Simulation summary

SG4 predicts that PbGe3Te12 in I4/mmm (remark: doubtful: the cell and its end members may not have kept one structure) has an energy relative to the composition-weighted average of PbTe3 and GeTe3 in their P4/mmm forms of -1.439 meV/atom.